First-principles data

compound, case, functional, remark, "ε(+2/+1) − E_VBM, 4H-SiC [eV]", "ε(+1/0) − E_VBM, 4H-SiC [eV]", "ε(0/-2) − E_VBM, 4H-SiC [eV]"
a C vacancy near the interface of nitrided SiO2 on the polar faces of 4H-SiC, "3.8 Å into the 4H-SiC from interface 1, the Si face, (0001), of 4H-SiC against nitrided SiO2, at a site bonded to 4 Si", HISS, one site in one model; the same calculation in HSE06 missed its lab check, 1.80, 1.95, 2.98